[PBE0-D3(BJ)//ωB97X-D3(BJ)] ligand redistribution NbCl5(g) + SiH(CH3)3(g) → NbHCl4(g) + SiCl(CH3)3(g) (remark: not checked against measurements): molar reaction enthalpy ΔrH at T = 298 K = -12.0 kJ/mol
[PBE0-D3(BJ)//ωB97X-D3(BJ)] abstraction reaction NbBr5 + H → NbBr4 + HBr in the gas phase (remark: the same calculation in ωB97M-V missed its lab check on transition metals' reaction enthalpies): molar reaction enthalpy ΔrH at T = 298 K = -147.5 kJ/mol
[ωB97M(2)//PBE0-D3(BJ)] gas-phase reaction TaH3Cp2 → TaH2Cp2 + H (remark: not checked against measurements): enthalpy change for the reaction at 298 K = 272.0 kJ/mol
[PBE0-D3(BJ)] gas-phase reaction Ta(OtBu)5 + H2S → Ta(OtBu)4(SH) + tBuOH (remark: not checked against measurements): ΔH(298 K) of reaction = 7.0 kJ/mol, reaction entropy at 298 K and 1 bar = 39 J/(mol K)